## amorphous HfO2 with 6.7 OH/nm², diethylzinc adsorbed on a full inhibitor layer of (dimethylamino)trimethylsilane (bound by SiMe3(NMe2) + H* → SiC3H9* + C2H7N; 2.5 per nm²), less one molecule per cell,, 1.19 nm² periodic slab model
transition-state theory on HSE06-D3(BJ)//r²SCAN+rVV10 results
remark: not checked against measurements; one patch of a glass that a learned potential made; with estimated vibrations
activation energy for molecular desorption from the Arrhenius equation at 250 °C: 1.13 eV
base-10 logarithm of the rate constant for desorption of the intact molecule in s⁻¹ at 150 °C: 4.6
base-10 logarithm of the rate constant for desorption of the intact molecule in s⁻¹ at 250 °C: 7.2
base-10 logarithm of the rate constant for desorption of the intact molecule in s⁻¹ at 350 °C: 8.9

## methylated a-SiO2 slab modeling SiOCH, bearing 2.8 Si-CH3 groups and 1.4 OH groups per nm², bis(hexafluoroacetylacetonato)copper adsorbed, 2.90 nm² periodic slab model
transition-state theory on optB88-vdW//r²SCAN+rVV10 results
remark: not checked against measurements; one patch of a glass that a learned potential made; the slab may have a lower form
activation energy for molecular desorption from the Arrhenius equation at 250 °C: 1.40 eV
base-10 logarithm of the rate constant for desorption of the intact molecule in s⁻¹ at 150 °C: 2.2
base-10 logarithm of the rate constant for desorption of the intact molecule in s⁻¹ at 250 °C: 5.4
base-10 logarithm of the rate constant for desorption of the intact molecule in s⁻¹ at 350 °C: 7.5
base-10 logarithm of the rate constant for desorption of the intact molecule in s⁻¹ at 450 °C: 9.1